Calculated properties

ωB97M-V/SMD//B3LYP-D4 run on aqueous-phase hydrolysis of the In-P linkage by water in the In(OH)2(H2O)-PH2 cluster representing InP, 4 further explicit waters, in pure water, hydrolysis (remark: this method missed its lab check; includes the metal's uptake of water; the metal may hold too few waters) finished: Gibbs free energy of the reactant complex relative to the separated reactants at 25 °C = -1.1 kJ/mol, Gibbs energy of the first transition state relative to the separated reactants (3 H transfers, 25 °C) = 90.0 kJ/mol, ΔG of INT relative to isolated reactants at 25 °C (bond uncleaved, no new non-water ligand on the metal) = 33.5 kJ/mol, free energy of the product complex with respect to the isolated reactants at 25 °C = 21.8 kJ/mol
PBE0-D3(BJ)/SMD//B3LYP-D4 run on aqueous cleavage of the Ge-Si bond of Ge(OSiH3)(SiH3)2-SiH3 (a cluster model of SiGe under its native oxide) by F⁻, 3 further explicit waters, etchant at 1 mol/L, associative path (remark: this method missed its lab check) finished: Gibbs free energy of the reactant complex relative to the separated reactants at 25 °C = 20.4 kJ/mol, Gibbs free energy at 25 °C of adduct intermediate Int1 referenced to the infinitely separated reactants = 29.9 kJ/mol, ΔG of the second intermediate vs. separated reactants (bond broken, new group bound to the center, 25 °C) = 152.1 kJ/mol, relative Gibbs energy of the third transition state (hydrogen transfer, 25 °C, separated reactants = 0) = 152.1 kJ/mol, free energy of the product complex with respect to the isolated reactants at 25 °C = 32.7 kJ/mol
PBE0-D3(BJ)/SMD//B3LYP-D4 run on silicon nitride wet-etch step in which water, aided by HF, cleaves the Si-N bond of the model cluster Si(NH2)2F-NHSiH3 in aqueous solution, 3 further explicit waters, etchant at 1 mol/L, associative path (remark: this method missed its lab check) finished: Gibbs free energy of the reactant complex relative to the separated reactants at 25 °C = 11.2 kJ/mol, relative Gibbs energy of TS1 (Si-O formation, 25 °C, separated reactants taken as zero) = 32.4 kJ/mol, Gibbs free energy at 25 °C of adduct intermediate Int1 referenced to the infinitely separated reactants = -1.4 kJ/mol, free energy at 25 °C of the second activated complex (3 hydrogen transfers) relative to the sum of the individual reactant free energies = 20.1 kJ/mol, relative free energy at 25 °C of the adduct formed as the second intermediate, with the sum of the isolated reactants set to zero = -20.5 kJ/mol, Gibbs free energy of TS3 (2 H transfers) relative to the separated reactants at 25 °C = -14.2 kJ/mol
ωB97M-V/C-PCM//B3LYP-D4 run on aqueous-phase hydrolysis of the Al-N linkage by water in the Al(OH)2(H2O)-NHAl(OH)2(H2O) cluster representing AlN, 3 further explicit waters, in pure water, hydrolysis (remark: this method missed its lab check; includes the metal's uptake of water; the metal may hold too few waters; forms with a further bridge, which can be much lower, were left out) finished: Gibbs free energy of the reactant complex relative to the separated reactants at 25 °C = -19.7 kJ/mol, Gibbs energy of activation Δ‡G from separated reactants (aluminum–nitrogen bond cleavage, T = 25 °C) = 38.3 kJ/mol, free energy of the product complex with respect to the isolated reactants at 25 °C = -57.7 kJ/mol
ωB97M-V/C-PCM//B3LYP-D4 run on scission by aqueous HF2⁻ of the Nb–N bond in a NbO(OH)2-NHNbO(OH)2 cluster modeling the oxidized surface of niobium nitride, 3 further explicit waters, etchant at 1 mol/L, a path on which the metal first binds the new group (remark: this method missed its lab check; includes the metal's uptake of water; the metal may hold too few waters; forms with a further bridge, which can be much lower, were left out) finished: Gibbs free energy of the reactant complex relative to the separated reactants at 25 °C = -69.5 kJ/mol, relative Gibbs energy of TS1 (Nb-F formation, 25 °C, separated reactants taken as zero) = -19.5 kJ/mol, relative Gibbs energy of intermediate 1 (bond intact, new group other than H2O on the metal center, 25 °C, separated reactants = 0) = -124.5 kJ/mol, ΔG of TS2 vs. separated reactants (Nb–F formation, 25 °C) = -121.4 kJ/mol, ΔG of the second intermediate vs. separated reactants (bond intact, new ligand other than H2O on the metal, 25 °C) = -131.6 kJ/mol, free energy of the product complex with respect to the isolated reactants at 25 °C = -137.2 kJ/mol
r2SCAN-D4/SMD//B3LYP-D4 run on the aqueous cleavage of the Si-Si bond of Si(SiH3)(CH3)(OH)-SiH3 (a cluster model of silicon with carbon) by water, 3 further explicit waters, in pure water, direct path with no adduct (remark: this method missed its lab check) finished: Gibbs free energy of the reactant complex relative to the separated reactants at 25 °C = 9.0 kJ/mol, ΔG‡ relative to separated reactants at 25 °C (TS1: Si–O forming, Si–Si breaking, H transfer) = 103.5 kJ/mol, G(intermediate) − G(separated reactants) at 25 °C (bond broken, new group on the center) = 73.0 kJ/mol, free energy of the product complex with respect to the isolated reactants at 25 °C = -81.5 kJ/mol
LC-ωPBE-D3(BJ)/SMD//B3LYP-D4 run on the aqueous cleavage of the Si-O bond of Si(OH)3-OHf(OH)3 (a cluster model of a silicate of Hf) by water, 3 further explicit waters, in pure water, associative path (remark: this method missed its lab check; includes the metal's uptake of water; the metal may hold too few waters; forms with a further bridge, which can be much lower, were left out) finished: Gibbs free energy of the reactant complex relative to the separated reactants at 25 °C = -47.3 kJ/mol, first transition-state free energy with respect to infinitely separated reactants (silicon–oxygen bond formation and hydrogen transfer, 25 °C) = 24.8 kJ/mol, free energy of the adduct intermediate relative to the isolated reactants at 25 °C = 0.0 kJ/mol, ΔG‡(TS2) with respect to the separated reactants for Si–O bond scission at 25 °C = 15.0 kJ/mol, free energy of the product complex with respect to the isolated reactants at 25 °C = -19.3 kJ/mol
LC-ωPBE-D3(BJ)/SMD//B3LYP-D4 run on In-N bond breaking by acid hydrolysis (H3O⁺, aqueous) in the In(OH)F(H2O)-NHIn(OH)2(H2O) cluster model of InN, 3 further explicit waters, etchant at 1 mol/L, hydrolysis (remark: this method missed its lab check; includes the metal's uptake of water; the metal may hold too few waters; forms with a further bridge, which can be much lower, were left out) finished: Gibbs free energy of the reactant complex relative to the separated reactants at 25 °C = -58.8 kJ/mol, Gibbs energy of the transition state relative to the separated reactants (In-N breaks and 2 H transfers, 25 °C) = 17.0 kJ/mol, free energy of the product complex with respect to the isolated reactants at 25 °C = -53.8 kJ/mol
r2SCAN-D4/SMD//B3LYP-D4 run on Ge–Si oxidation by H2O2(aq) in SiGe modeled as the GeH3-SiH3 cluster, 3 further explicit waters, etchant at 1 mol/L, multistep oxidation (remark: this method missed its lab check) finished: Gibbs free energy of the reactant complex relative to the separated reactants at 25 °C = 25.1 kJ/mol, Gibbs energy change on forming the intermediate (bond not yet broken) from the isolated reactants at 25 °C = 85.5 kJ/mol, Gibbs energy of the second transition state relative to the separated reactants (Ge-O forms, Ge-Si breaks, O-O breaks and H transfer, 25 °C) = 89.3 kJ/mol, free energy of the product complex with respect to the isolated reactants at 25 °C = -395.9 kJ/mol
r2SCAN-D4/SMD//B3LYP-D4 run on aqueous-phase reaction of OH⁻ with the hydrogen-terminated Si10 cage that cleaves the Si(OH)2-Si bond at an edge site representing the (100) surface, 3 further explicit waters, etchant at 1 mol/L, associative path (remark: this method missed its lab check) finished: Gibbs free energy of the reactant complex relative to the separated reactants at 25 °C = -29.4 kJ/mol, relative Gibbs energy of TS1 (Si-O formation, 25 °C, separated reactants taken as zero) = 33.2 kJ/mol, Gibbs free energy at 25 °C of adduct intermediate Int1 referenced to the infinitely separated reactants = 0.5 kJ/mol, ΔG of the second intermediate vs. separated reactants (bond broken, new group bound to the center, 25 °C) = -42.7 kJ/mol, relative Gibbs energy of the third transition state (hydrogen transfer, 25 °C, separated reactants = 0) = -38.6 kJ/mol, free energy of the product complex with respect to the isolated reactants at 25 °C = -105.9 kJ/mol
ωB97M-V/C-PCM//B3LYP-D4 run on reaction of the F⁻ anion with Si(OH)3–GeH3 (model compound for SiGe) that cleaves the Si–Ge linkage in water, 3 further explicit waters, etchant at 1 mol/L, associative path (remark: this method missed its lab check) finished: Gibbs free energy of the reactant complex relative to the separated reactants at 25 °C = 4.2 kJ/mol, relative Gibbs energy of TS1 (Si-F formation, 25 °C, separated reactants taken as zero) = 31.2 kJ/mol, Gibbs free energy at 25 °C of adduct intermediate Int1 referenced to the infinitely separated reactants = 20.8 kJ/mol, ΔG‡(TS2) with respect to the separated reactants for Si–Ge bond scission at 25 °C = 19.9 kJ/mol, ΔG of the second intermediate vs. separated reactants (bond broken, new group bound to the center, 25 °C) = -11.8 kJ/mol, relative Gibbs energy of the third transition state (hydrogen transfer, 25 °C, separated reactants = 0) = 2.3 kJ/mol
ωB97M-V/SMD//B3LYP-D4 run on aqueous cleavage of the Si-N bond of Si(NH2)2F-NHSiH3 (a cluster model of silicon nitride) by water (helped by acetic acid), 3 further explicit waters, etchant at 1 mol/L, associative path (remark: this method missed its lab check) finished: Gibbs free energy of the reactant complex relative to the separated reactants at 25 °C = 15.3 kJ/mol, relative Gibbs energy of TS1 (Si-O formation, 25 °C, separated reactants taken as zero) = 26.0 kJ/mol, Gibbs free energy at 25 °C of adduct intermediate Int1 referenced to the infinitely separated reactants = -0.8 kJ/mol, relative free energy at 25 °C of the adduct formed as the second intermediate, with the sum of the isolated reactants set to zero = -25.9 kJ/mol, relative Gibbs energy of the third transition state (hydrogen transfer, 25 °C, separated reactants = 0) = -5.9 kJ/mol, relative Gibbs energy of intermediate 3 (adduct, 25 °C, separated reactants = 0) = -23.6 kJ/mol